Calculated properties

Compound	System	Functional	Remark	Result
gas-phase reaction V(NtBu)(OtBu)3 → V(NtBu)(OH)(OtBu)2 + Me2C=CH2	-	PBE0-D3(BJ)	not checked against measurements	ΔH‡_298K for a single step 218.2 kJ/mol; molar entropy of activation for one step at 298 K and 1 bar 28 J/(mol K)
gas-phase reaction BMe3 + H2S → BMe2(SH) + CH4	-	CCSD(T)//PBE0-D3(BJ)	not checked against measurements; the barrier from the reactants' complex may be much higher	ΔH‡ (298 K), one step, relative to separated reactants 92.6 kJ/mol
the gas-phase reaction Ru(EtCp)2 + NH3 → Ru(EtCp)(NH2) + EtCpH	-	ωB97M-V//PBE0-D3(BJ)	not checked against measurements; the saddle lies below the separated products; the barrier from the reactants' complex may be much higher	ΔH‡ (298 K), one step, relative to separated reactants 239.1 kJ/mol; Gibbs free energy of activation at 298 K and 1 bar (one step, relative to separated reactants) 282 kJ/mol; Gibbs free energy of activation at 500 K and 1 bar (one step, relative to separated reactants) 313 kJ/mol; Gibbs free energy of activation at 700 K and 1 bar (one step, relative to separated reactants) 343 kJ/mol
the gas-phase silylation SiH2Cl2 + SiHCl3 → SiHCl2SiCl3 + H2	-	PW6B95-D3(BJ)//ωB97X-D3(BJ)	not checked against measurements	H(TS) − H(separated reactants) at 298 K on the singlet (S = 0) surface 263.6 kJ/mol
gas-phase reaction Al(CH3O)(CH3)2 → AlH(CH3)2 + HCHO	-	r2SCAN-D4//PBE0-D3(BJ)	the same calculation in ωB97M-V missed its lab check on main-group barriers; the saddle lies below the separated products	activation enthalpy ΔH‡ at 298 K, one step 183.5 kJ/mol
gas-phase reaction HfCl4 + Si(OH)(OSiH3)3 → Hf(OH)Cl3 + SiCl(OSiH3)3	second reactant: a molecular model of a lone silanol; surface modeled: silica	r2SCAN-D4//ωB97X-D3(BJ)	not checked against measurements; the saddle lies below the separated products; another of the model's groups binds in the highest saddle, which may lie too low	H(TS) − H(separated reactants) at 298 K on the singlet (S = 0) surface 19.1 kJ/mol
gas-phase reaction SiI3N(CH3)2 → SiIN(CH3)2 + I2	-	ωB97M-V//PBE0-D3(BJ)	this method missed its lab check on main-group barriers; the program warned about an electronic state	activation enthalpy ΔH‡ at 298 K, one step 282.5 kJ/mol
gas-phase reaction HF + SiH(NH2)3 → H2 + SiF(NH2)3	second reactant: a molecular model of a hydride on nitride; surface modeled: silicon nitride	ωB97M-V//ωB97X-D3(BJ)	not checked against measurements	H(TS) − H(separated reactants) at 298 K on the singlet (S = 0) surface 76.1 kJ/mol
the gas-phase reaction TaF4(NEt2) → TaHF4 + EtN=CHMe	-	ωB97M(2)//PBE0-D3(BJ)	not checked against measurements; the saddle lies below the separated products	ΔH‡_298K for a single step 169.8 kJ/mol
gas-phase reaction Ti(NHtBu)(OMe)3 → Ti(NH2)(OMe)3 + Me2C=CH2	-	CCSD(T)//PBE0-D3(BJ)	not checked against measurements	ΔH‡_298K for a single step 288.3 kJ/mol
gas-phase reaction SiCl3(CH2CH2CH3) + cyclo[NHSiH2NHSiH2] → SiCl2(CH2CH2CH3)(NHSiH2NHSiH2Cl)	second reactant: a molecular model of a silazane ring of two Si; surface modeled: silicon nitride	ωB97M-V//ωB97X-D3(BJ)	not checked against measurements; a structure keeps a stray imaginary mode; part of the path wasn't followed, so the barrier may be higher	H(TS) − H(separated reactants) at 298 K on the singlet (S = 0) surface 26.6 kJ/mol
addition channel of the gas-phase MoOF4 + CH3OH reaction leading to Mo(CH3O)(OH)F4	-	CCSD(T)//ωB97X-D3(BJ) (ωB97X-V for some structures)	not checked against measurements; its basis overbinds saddles with such heavy atoms, so the barrier is probably too low	H(TS) − H(separated reactants) at 298 K on the singlet (S = 0) surface 88.5 kJ/mol
gas-phase reaction AlH2(NHMe) → AlH + MeNH2	-	ωB97M-V//PBE0-D3(BJ)	not checked against measurements; the program warned about an electronic state	ΔH‡_298K for a single step 286.9 kJ/mol; ΔG‡ (298 K, 1 bar), one step 285 kJ/mol; ΔG‡ (500 K, 1 bar), one step 284 kJ/mol; ΔG‡ (700 K, 1 bar), one step 284 kJ/mol
ligand-exchange pathway from GaF3 + Si2H6 to GaHF2 + SiH3SiH2F in the gas phase	-	PW6B95-D3(BJ)//ωB97X-D3(BJ)	not checked against measurements	H(TS) − H(separated reactants) at 298 K on the singlet (S = 0) surface 0.1 kJ/mol
gas-phase reaction GeCl3(OiPr) → GeHCl3 + Me2CO	-	ωB97M(2)//PBE0-D3(BJ)	not checked against measurements	ΔH‡_298K for a single step 255.5 kJ/mol
addition channel of the gas-phase MoO2I2 + SiH4 reaction leading to MoO(SiH3)(OH)I2	-	PBE0-D3(BJ)//ωB97X-D3(BJ)	not checked against measurements	H(TS) − H(separated reactants) at 298 K on the singlet (S = 0) surface 153.2 kJ/mol
gas-phase formation of Al(SiH3)F2 and HF from AlF3 and SiH4 by silylation	-	ωB97M-V//ωB97X-D3(BJ)	not checked against measurements; the saddle lies below the separated products	H(TS) − H(separated reactants) at 298 K on the singlet (S = 0) surface 160.0 kJ/mol
gas-phase protolysis Rh(acac)(cod) + HCl → Rh(cod)Cl + Hacac	Hacac: acetylacetone (enol), acac: acetylacetonate, cod: 1,5-cyclooctadiene	PW6B95-D3(BJ)//ωB97X-D3(BJ)	the same calculation in ωB97M-V missed its lab check on activation energies; the saddle lies below the separated products	H(TS) − H(separated reactants) at 298 K on the singlet (S = 0) surface 21.6 kJ/mol
gas-phase reaction Ru(tmm)(CO)2 + SiH3NHSiH3 → RuH(N(SiH3)2)(tmm)(CO)2	second reactant: a molecular model of an imide bridge; surface modeled: silicon nitride; tmm: trimethylenemethane	PBE0-D3(BJ)//ωB97X-D3(BJ)	not checked against measurements; the saddle lies below the product	H(TS) − H(separated reactants) at 298 K on the singlet (S = 0) surface 62.2 kJ/mol
gas-phase reaction TiBr4 + H2 → TiHBr3 + HBr	-	r2SCAN-D4//PBE0-D3(BJ)	not checked against measurements; the saddle lies below the separated products	ΔH‡ (298 K), one step, relative to separated reactants 174.1 kJ/mol
gas-phase reaction MoH2Cp2 + Si(NH2)3 → MoHCp2 + SiH(NH2)3	second reactant: a molecular model of a K centre, which is a threefold Si with an unpaired electron; surface modeled: silicon nitride	r2SCAN-D4//ωB97X-D3(BJ)	not checked against measurements	activation enthalpy at 298 K relative to the separated reactants on the doublet surface -36.2 kJ/mol
gas-phase oxidative addition Pt(CH3)2(cod) + NH3 → PtH(CH3)2(NH2)(cod)	cod: 1,5-cyclooctadiene	PW6B95-D3(BJ)//ωB97X-D3(BJ)	the same calculation in ωB97M-V missed its lab check on activation energies	H(TS) − H(separated reactants) at 298 K on the singlet (S = 0) surface 200.5 kJ/mol
the gas-phase reaction HfH4 + H2S → HfH3(SH) + H2	-	CCSD(T)//PBE0-D3(BJ)	not checked against measurements; the reactants first form a complex; the barrier from the reactants' complex may be much higher	ΔH‡ (298 K), one step, relative to separated reactants -23.6 kJ/mol
gas-phase reaction ZrCp2Cl2 + HF → ZrCpFCl2 + CpH	-	PBE0-D3(BJ)	not checked against measurements; the barrier from the reactants' complex may be much higher	ΔH‡ (298 K), one step, relative to separated reactants 83.2 kJ/mol; entropic term ΔS‡ of the one-step barrier at 298 K and 1 bar, measured from separated reactants -147 J/(mol K)
gas-phase reaction MoOCl4 + Si(OCH3)(OSiH3)3 → MoO(CH3O)Cl3 + SiCl(OSiH3)3	second reactant: a molecular model of a methoxy group; surface modeled: silica	ωB97M-V//ωB97X-D3(BJ)	not checked against measurements	H(TS) − H(separated reactants) at 298 K on the singlet (S = 0) surface 37.4 kJ/mol
gas-phase reaction Sc(OtBu)3 → Sc(OH)(OtBu)2 + Me2C=CH2	-	r2SCAN-D4//PBE0-D3(BJ)	not checked against measurements	ΔH‡_298K for a single step 242.5 kJ/mol
the gas-phase reaction Al(CH3CH(CH2)CH3)F2 → Al(CH3)F2 + CH3CHCH2	-	RPBE//PBE0-D3(BJ)	the same calculation in ωB97M-V missed its lab check on main-group barriers	activation enthalpy ΔH‡ at 298 K, one step 136.7 kJ/mol
the gas-phase reaction Te(OEt)2 + H2O → Te(OH)(OEt) + EtOH	-	ωB97M-V//PBE0-D3(BJ)	not checked against measurements; the barrier from the reactants' complex may be much higher	ΔH‡ (298 K), one step, relative to separated reactants 54.9 kJ/mol; Gibbs free energy of activation at 298 K and 1 bar (one step, relative to separated reactants) 100 kJ/mol; Gibbs free energy of activation at 500 K and 1 bar (one step, relative to separated reactants) 132 kJ/mol; Gibbs free energy of activation at 700 K and 1 bar (one step, relative to separated reactants) 163 kJ/mol
gas-phase protolysis WH2Cp2 + HCl → WHCp2Cl + H2	-	ωB97M-V//ωB97X-D3(BJ)	this method missed its lab check on activation energies	H(TS) − H(separated reactants) at 298 K on the singlet (S = 0) surface 113.4 kJ/mol
gas-phase reaction SiHMe(OEt)2 + HF → SiHMeF(OEt) + EtOH	-	ωB97M-V//PBE0-D3(BJ)	not checked against measurements; the barrier from the reactants' complex may be much higher	ΔH‡ (298 K), one step, relative to separated reactants 43.6 kJ/mol; Gibbs free energy of activation at 298 K and 1 bar (one step, relative to separated reactants) 90 kJ/mol; Gibbs free energy of activation at 500 K and 1 bar (one step, relative to separated reactants) 122 kJ/mol; Gibbs free energy of activation at 700 K and 1 bar (one step, relative to separated reactants) 155 kJ/mol
gas-phase silylation Cu(iPr-amd) + SiH4 → Cu(SiH3) + HiPr-amd	HiPr-amd: N,N'-diisopropylacetamidine, iPr-amd: N,N'-diisopropylacetamidinate	ωB97M-V//ωB97X-D3(BJ)	not checked against measurements	H(TS) − H(separated reactants) at 298 K on the singlet (S = 0) surface -1.4 kJ/mol
gas-phase reaction ZrCl3(NHiPr) → ZrCl3(NH2) + propene	-	ωB97M-V//PBE0-D3(BJ)	not checked against measurements	ΔH‡_298K for a single step 283.0 kJ/mol; ΔG‡ (298 K, 1 bar), one step 280 kJ/mol; ΔG‡ (500 K, 1 bar), one step 277 kJ/mol; ΔG‡ (700 K, 1 bar), one step 274 kJ/mol